DFT results

Formula & Symmetry & Case & Functional & Remark & Highest-frequency Γ mode without LO–TO splitting [cm-1] \\
\hline
Y4PdAu2Zn & R-3m & - & MACE-MPA-0 (machine-learned potential) & without LO-TO splitting & 135 \\
orthorhombic Hf2FeKO6 & Amm2 & - & PET-OMat-S (machine-learned potential) & not the ground state; without LO-TO splitting & 804 \\
tetragonal ordered Sc0.8Al0.2N & I4/m & - & MACE-MPA-0 (machine-learned potential) & without LO-TO splitting & 571 \\
InAl4NAs4 & R3m & - & PET-OMat-S (machine-learned potential) & without LO-TO splitting & 678 \\
tetragonal OsKCsO4 & I-4 & - & MACE-MPA-0 (machine-learned potential) & without LO-TO splitting & 859 \\
tetragonal Ru2Fe2Ti2ZrHf & P-4m2 & - & DFT-PBEsol & without LO-TO splitting & 320 \\
Li2MgC2O6 & R-3 & - & DFT-PBEsol & without LO-TO splitting & 1432 \\
orthorhombic GeCl2F3I & Cmce & - & rVV10 & without LO-TO splitting & 706 \\
trigonal FeBaSO6 & P312 & - & PET-OMat-S+D3(BJ) (machine-learned potential) & without LO-TO splitting & 717 \\
monoclinic NbGa4Se8 & C2/m & - & SevenNet-0 (machine-learned potential) & without LO-TO splitting & 266 \\
tetragonal SnCu2Ni5 & I4/mmm & - & SevenNet-0 (machine-learned potential) & without LO-TO splitting & 255 \\
orthorhombic Li2Ce2O2TeS & Imma & - & MACE-MPA-0 (machine-learned potential) & without LO-TO splitting & 437 \\
La6UO12 & R-3 & +1.5% biaxial strain in the (0001) plane & DFT-PBEsol & without LO-TO splitting & 676 \\
orthorhombic Nb3TaTi & Fmm2 & - & MACE-MPA-0 (machine-learned potential) & without LO-TO splitting & 158 \\
monoclinic SnH3BCl5NSi & P21/m & - & rVV10 & without LO-TO splitting & 1961 \\
orthorhombic Bi2TiSb & Cmc21 & - & DFT-PBEsol & without LO-TO splitting & 200 \\
orthorhombic HfGe7N8O4 & Imm2 & - & MACE-MPA-0 (machine-learned potential) & without LO-TO splitting & 936 \\
tetragonal LaBaS2Br & P4/nmm & - & PET-MAD-S 1.6 (machine-learned potential) & without LO-TO splitting & 333 \\
monoclinic BiLuBa2O6 & C2/m & - & MACE-MPA-0 (machine-learned potential) & without LO-TO splitting & 671 \\
tetragonal Ru2YAsP & I4mm & - & DFT-r2SCAN & without LO-TO splitting & 377 \\
tetragonal Cu2Co2MoZr3 & P4mm & - & SevenNet-l3i5 (machine-learned potential) & doubtful: it relaxed to a cell whose proportions differ from the given one's by over 8%; without LO-TO splitting & 248 \\
InAlPSb & P-4m2 & - & PET-OMAD-S (machine-learned potential) & without LO-TO splitting & 371 \\
Ta3NbSn2S12 & P1 & - & MACE-MPA-0 (machine-learned potential) & without LO-TO splitting & 409 \\
MoMnIr2 & P4/mmm & - & MACE-MPA-0 (machine-learned potential) & without LO-TO splitting & 199 \\